Computed values

At the HSE06 on r2SCAN geometries level, an O atom (bonded to 2 In and 1 Ga; 3.94 Å from the defect) at an O vacancy (charge 0; the missing O was bonded to 1 In and 3 Zn; nearest metals Zn at 1.8 Å, In at 1.9 Å, Zn at 2.3 Å and Zn at 2.7 Å) in underdense amorphous InGaZnO4 of density 5.24 g/cm³ (remark: such values missed their lab check; a learned potential made the glass) shows a ¹⁷O C_Q of 3.28 MHz.